Computed values

formula & case & functional & remark & result \\
\hline
Mn in place of Si at the (131) twin boundary in C54-phase TiSi2 & areal solute density 1.37 atoms/nm², lattice parameters ordered a < b < c & PBEsol + Landauer transport & the same calculation in r2SCAN missed its lab check on pure metals' clean boundaries; what a magnetic solute adds depends strongly on the functional; may not be converged & specific resistance added to the clean boundary's -0.040 fΩ m²; specific resistance 1.88 fΩ m²; mean electron reflection probability 54.0 %; Landauer conductance per area 0.2865 ×10¹⁵ S/m² \\
non-crystalline Ga-Zn oxide of metal composition Ga:Zn = 1:1 & Zn atom (bonded to 4 O and 1 H; to 5 O without the defect; 1.78 Å from the defect) at an O vacancy holding one H (charge +1; as H on metal; the missing O was bonded to 1 Ga and 3 Zn; nearest metals Zn at 1.7 Å, Zn at 2.0 Å, Ga at 2.1 Å, Zn at 2.9 Å and Ga at 3.4 Å) & HSE06 on r²SCAN geometries & such values missed their lab check; a learned potential made the glass & quadrupole coupling C_Q of ⁶⁷Zn -17.6 MHz \\